## SrYAl$_2$ (Amm2, no. 38)
DFT (PBEsol) results
Poisson's ratio (Voigt–Reuss–Hill average): 0.224
v$_L$ (polycrystal): 4.640 km/s
v$_t$ (polycrystal): 2.767 km/s
Debye temperature from elastic constants: 304.5 K

## LaZnCu4 (F-43m)
hybrid DFT (HSE06) results
Poisson's ratio (Voigt–Reuss–Hill average): 0.337
v$_L$ (polycrystal): 4.051 km/s
v$_t$ (polycrystal): 2.007 km/s
Debye temperature from elastic constants: 264.8 K

## TaTiMo2 (Cmmm)
DFT (PBEsol) results
Poisson's ratio (Voigt–Reuss–Hill average): 0.353
v$_L$ (polycrystal): 5.280 km/s
v$_t$ (polycrystal): 2.515 km/s
Debye temperature from elastic constants: 334.9 K

## Ti$_3$TaC (Pm$\bar{3}$m, no. 221)
DFT (PBEsol) results
Poisson's ratio (Voigt–Reuss–Hill average): 0.301
v$_L$ (polycrystal): 6.142 km/s
v$_t$ (polycrystal): 3.277 km/s
Debye temperature from elastic constants: 445.8 K

## NbPtGa (F-43m)
DFT (PBEsol) results
Poisson's ratio (Voigt–Reuss–Hill average): 0.327
v$_L$ (polycrystal): 5.041 km/s
v$_t$ (polycrystal): 2.557 km/s
Debye temperature from elastic constants: 325.9 K

## L12 Ni$_3$Sn (Pm$\bar{3}$m, no. 221)
PET-OMAD-S (machine-learned potential) results
Poisson's ratio (Voigt–Reuss–Hill average): 0.293
v$_L$ (polycrystal): 5.382 km/s
v$_t$ (polycrystal): 2.914 km/s
Debye temperature from elastic constants: 418.0 K

## Ca2AlNbO6 (Fm-3m)
DFT (PBEsol) results
Poisson's ratio (Voigt–Reuss–Hill average): 0.257
v$_L$ (polycrystal): 8.650 km/s
v$_t$ (polycrystal): 4.950 km/s
Debye temperature from elastic constants: 731.5 K

## Fe$_6$Co$_3$Ni (Amm2, no. 38)
DFT (PBEsol) results
Poisson's ratio (Voigt–Reuss–Hill average): 0.322
v$_L$ (polycrystal): 6.122 km/s
v$_t$ (polycrystal): 3.139 km/s
Debye temperature from elastic constants: 471.4 K

## MgY$_3$O (Pm$\bar{3}$m, no. 221)
DFT (PBEsol) results
Poisson's ratio (Voigt–Reuss–Hill average): 0.221
v$_L$ (polycrystal): 5.479 km/s
v$_t$ (polycrystal): 3.280 km/s
Debye temperature from elastic constants: 386.8 K

## Sr$_2$RuGaO$_6$ (Fm$\bar{3}$m, no. 225)
DFT (PBEsol) results
remark: not the ground state
Poisson's ratio (Voigt–Reuss–Hill average): 0.275
v$_L$ (polycrystal): 6.896 km/s
v$_t$ (polycrystal): 3.843 km/s
Debye temperature from elastic constants: 560.0 K

## CsCl-type CsI (Pm$\bar{3}$m, no. 221), pressurized to 1 GPa
DFT (PBEsol) results
Poisson's ratio (Voigt–Reuss–Hill average): 0.257
v$_L$ (polycrystal): 2.509 km/s
v$_t$ (polycrystal): 1.435 km/s
Debye temperature from elastic constants: 135.8 K
observed: CsI (CsCl type, Pm-3m) at ambient pressure: Poisson's ratio 0.26, longitudinal speed of sound 2.225 km/s (286 K, Hill average from single-crystal constants, ultrasonic pulse), transverse speed of sound 1.276 km/s (286 K, Hill average of single-crystal elastic constants, ultrasonic pulse), Debye temperature 127 K (298 K)

## Zr2PtPd (Amm2)
DFT (PBEsol) results
Poisson's ratio (Voigt–Reuss–Hill average): 0.369
v$_L$ (polycrystal): 4.618 km/s
v$_t$ (polycrystal): 2.106 km/s
Debye temperature from elastic constants: 266.7 K

## BeO$_2$ (Pa$\bar{3}$, no. 205)
DFT-LDA results
Poisson's ratio (Voigt–Reuss–Hill average): 0.185
v$_L$ (polycrystal): 11.48 km/s
v$_t$ (polycrystal): 7.143 km/s
Debye temperature from elastic constants: 1271 K

## Ti$_3$GaC (Pm$\bar{3}$m, no. 221)
PET-OMAD-S (machine-learned potential) results
Poisson's ratio (Voigt–Reuss–Hill average): 0.269
v$_L$ (polycrystal): 6.887 km/s
v$_t$ (polycrystal): 3.871 km/s
Debye temperature from elastic constants: 532.6 K

## Y$_2$PdGe (Amm2, no. 38)
DFT (PBEsol) results
Poisson's ratio (Voigt–Reuss–Hill average): 0.311
v$_L$ (polycrystal): 4.547 km/s
v$_t$ (polycrystal): 2.382 km/s
Debye temperature from elastic constants: 282.6 K

## RbKS (F-43m)
DFT (r2SCAN) results
Poisson's ratio (Voigt–Reuss–Hill average): 0.312
v$_L$ (polycrystal): 3.551 km/s
v$_t$ (polycrystal): 1.858 km/s
Debye temperature from elastic constants: 186.6 K